First-principles data

| Compound | System | Theory | Remark | Core-level Pt 4f7/2 binding energy (from the Fermi level, calibrated to one measured line) [eV] | Core-level Pt 4f7/2 binding-energy shift (relative to the substrate's own line) [eV] |
|---|---|---|---|---|---|
| Pt(111) with a quarter monolayer of O adsorbed at fcc hollows in a (2×2) pattern | surface Pt atom (bonded to 9 Pt, and to N of the adsorbate; 1.1 Å below the adsorbate-free surface's top heavy atom) beside reacted pyridine (split into C5H4N (on O and Pt) and H (on Pt)), coverage 0.94 × 10¹⁴ cm⁻² | PBEsol ΔSCF on r2SCAN+rVV10 geometries | its lab check passed, but had no case like this; other products may be lower | 71.25 | 0.19 |